Calculated properties

ZrNBr (space group R-3m) | r2SCAN | electronic permittivity: 5.55
gamma-copper(I) iodide (space group F4̄3m, cubic) | r2SCAN+rVV10, averaged at 300 K | mean hole mass: 0.79 mₑ; vs experimental value: hole mass 1.4 m_e (from emission band temperature shift, exciton-electron collision emission)
tetragonal Cl3 Cs1 Hg1 (space group P4/mbm, tetragonal) | r2SCAN+rVV10 | magnetic moment: 0.00 μB per atom
Be3AsP (space group Cc) | HSE06 | calculated least direct gap: 1.19 eV
cubic F6 Li1 Rb2 Sc1 (space group Fm3̄m, cubic) | HSE06 | calculated band gap: 9.39 eV
monoclinic Cd2 Cu1 I5 (space group P2₁/m, monoclinic) | r2SCAN+rVV10 | holes' distance to the next band at their edge: 0.48 eV | electrons' least distance to the next band, among the states near their edge: 0.00 eV | holes' least distance to the next band, among the states near their edge: 0.38 eV | hole mass in the lightest direction within the layers: 0.49 mₑ | ratio of the heaviest to the lightest hole mass within the layers: 102.5
scheelite-type yttrium phosphate | r2SCAN | formation energy: -3.23 eV per atom
tetragonal Ag2 K1 P1 (space group P4/nmm, tetragonal) | HSE06 | calculated band gap: 1.21 eV
orthorhombic K1 Mn1 Sb1 (space group Cmcm, orthorhombic) | r2SCAN+rVV10 | density-of-states mass of the electrons: 2.50 mₑ | electron mass in the lightest direction: 1.13 mₑ | electron mass in the heaviest direction: 2.29 mₑ | electrons' distance to the next band at their edge: 0.61 eV | density-of-states mass of the holes: 2.16 mₑ | hole mass in the lightest direction: 0.21 mₑ
TlInI2 (space group Fm-3m), temperature: 300 | PET-OMat, anharmonic (SCPH), static frequency at 300 K (on a structure that the potential relaxed and DFT didn't) | static frequency of the lowest optical mode at Γ at 300 K by SCPH in a learned potential: 17 cm⁻¹
rhombohedral rhodium oxyhydroxide (RhO(OH)) (space group R3m, rhombohedral) | r2SCAN+D4 | density: 6.14 g/cm³ | energy above competing phases: 58 meV/atom
tetragonal Bi1 Ca1 I1 (space group P4/nmm, tetragonal) | optB86b-vdW | formation energy: -1.11 eV per atom
Ba5Al5Pb (space group P-6m2) | isotropic Eliashberg theory in PBEsol | superconducting temperature by isotropic Eliashberg theory: 0.1 K
NbFeSb (space group F-43m) | PBE | magnetic moment: 0.00 μB per atom
AuGeAs (space group C2) | optB86b-vdW | magnetic moment: 0.00 μB per atom
monoclinic ordered Na₀.₅Li₀.₅NbO₃ (space group Pc, monoclinic) | r2SCAN | volume: 11.4 Å³ per atom